According to r²SCAN, orthorhombic Mo3In2O12 has a frequency of the most intense IR-active phonon of 871 cm-1, an IIR of the strongest band of 2902 km/mol, a summed IR intensity ΣI_IR of 13280 km/mol and a highest polar LO phonon frequency of 1009 cm-1.
At the r2SCAN+U level, monoclinic NiLaTeO6 (space group C2) shows a vibrational Helmholtz free energy at 50 K of 69 meV atom⁻¹, a vibrational Helmholtz free energy at 100 K of 67 meV atom⁻¹, a vibrational Helmholtz free energy at 200 K of 58 meV atom⁻¹, a vibrational Helmholtz free energy at 298 K of 42 meV atom⁻¹, a vibrational Helmholtz free energy at 600 K of -43 meV atom⁻¹ and a vibrational Helmholtz free energy at 1000 K of -211 meV atom⁻¹.
According to HSE06+SOC, tetragonal silver copper indium telluride (AgCuIn2Te4) (space group I-4) has a S_undoped(600 K) with DOS scattering of -623 μV/K and a S_undoped(900 K) with DOS scattering of -412 μV/K.
At the r²SCAN level, hexagonal scandium indium nitride (Sc3InN2) (space group P63/mmc) shows an average linear thermal expansion coefficient at 300 K of 8.4 10⁻⁶/K, an average linear thermal expansion coefficient between 300 and 1000 K of 9.5 10⁻⁶/K, an αL (full QHA, 300 K) of 8.7 10⁻⁶/K, a mean Gruneisen coefficient γ(300 K) of 1.40, a rate of pressure rise with temperature at constant volume at 300 K of 3.2 MPa/K and a relative volume increase due to zero-point motion of 0.62 % of volume.
At the r²SCAN level, Zr9S2 (space group I41/amd) (at 300 K) (remark: metallic, and in good metals electrons carry most of the heat; the lattice part leaves out scattering by electrons, so may be too high) shows a phonon thermal conductivity in the a direction inside one 100 nm grain of 2.8 W m-1 K-1, a lattice thermal conductivity along the b axis within a single 100 nm grain of 2.8 W m-1 K-1 and an intragrain lattice thermal conductivity along c for a grain size of 100 nm of 2.2 W m-1 K-1.
According to HSE06+SOC, electron carriers in trigonal rubidium platinum fluoride (Rb2PtF6) (space group P-3m1) (remark: The electrons are so heavy that they may hop rather than move in bands, which the calculation assumes) has a Seebeck coefficient at 300 K and a carrier concentration of 1e+18 cm⁻³ of -788 μV/K, a Seebeck coefficient at 300 K and a carrier concentration of 1e+19 cm⁻³ of -589 μV/K, a Seebeck coefficient at 300 K and a carrier concentration of 1e+20 cm⁻³ of -391 μV/K and a Seebeck coefficient at 300 K and a carrier concentration of 1e+21 cm⁻³ of -191 μV/K.
At the r2SCAN+rVV10 level, CaMg2BiAs (space group P3m1) (at 300 K) shows a phonon thermal conductivity along the a axis of 3.7 W m-1 K-1, a κ_lat (b axis) of 3.7 W m-1 K-1 and a κph ∥ c of 3.3 W m-1 K-1.
At the r2SCAN+SOC level, electron carriers in rhombohedral NdOF (space group R-3m) shows a Seebeck coefficient at 600 K and a carrier concentration of 1e+18 cm⁻³ of -708 μV/K, a Seebeck coefficient at 600 K and a carrier concentration of 1e+19 cm⁻³ of -510 μV/K, a Seebeck coefficient at 600 K and a carrier concentration of 1e+20 cm⁻³ of -312 μV/K and a Seebeck coefficient at 600 K and a carrier concentration of 1e+21 cm⁻³ of -118 μV/K.
According to r2SCAN+rVV10, monoclinic AsSe2 (space group C2) (at 300 K) has a κph of 1.0 W m-1 K-1, a monoisotopic lattice thermal conductivity of 1.0 W m-1 K-1, a κL at 100 nm grain size of 0.84 W m-1 K-1, a lattice heat diffusivity of 0.68 mm²/s, a CV of 1.49 MJ/(m³ K) and a heat-capacity-weighted mean anharmonic linewidth relative to frequency (%) of 2.3.
According to HSE06, the Al 2p3/2 core level of Mg6Al7 (space group R-3m) has a binding energy relative to the Fermi level of 72.55 eV.
At the r2SCAN+SOC level, hole carriers in tetragonal BeCu2SiSe4 (space group I-42m) (remark: The undoped crystal's own electrons and holes change the coefficient by 10 μV/K or more up to 10¹⁸ per cm³ at 900 K, and the second set's often at heavier doping and lower temperature too. Those values hang on the gap, and on giving electrons and holes the same relaxation time. r2SCAN usually makes a gap too narrow. HSE06 gives these bands a gap of 1.63 eV) shows a maximum S²σ/τ at 300 K of 8.9 ×10¹⁰ W/(m K² s), a maximum S²σ/τ at 600 K of 33 ×10¹⁰ W/(m K² s) and a maximum S²σ/τ at 900 K of 58 ×10¹⁰ W/(m K² s).
At the r2SCAN+SOC level, hole carriers in trigonal zinc tin fluoride (Zn2SnF6) (space group P-31m) shows a Seebeck coefficient at 300 K and a carrier concentration of 1e+18 cm⁻³ of 570 μV/K, a Seebeck coefficient at 300 K and a carrier concentration of 1e+19 cm⁻³ of 373 μV/K, a Seebeck coefficient at 300 K and a carrier concentration of 1e+20 cm⁻³ of 186 μV/K and a Seebeck coefficient at 300 K and a carrier concentration of 1e+21 cm⁻³ of 61 μV/K.